Simulation summary

formula  system  theory  remark  result
free-standing (100) slab of cubic (Fm-3m) ZrO₂ with 5 cation layers  uncovered surfaces, symmetry kept fixed  r2SCAN+rVV10  not checked against measurements; keeps its phase only while its symmetry is held  surface excess stress parallel to the cell edge of length 5.08 Å (positive values indicate tension) 3.30 N/m; τ⊥ (surface stress normal to the 5.08 Å cell edge, tension positive) 3.30 N/m; absolute off-diagonal component of the surface stress tensor, with one axis along the 5.08 Å cell edge 6.02 N/m
gaseous V(NEtMe)⁺  quartet, rearranged, cation of: (ethylmethylamido)vanadium  ωB97X-D3(BJ)  -  V-N internuclear distance 1.811 angstrom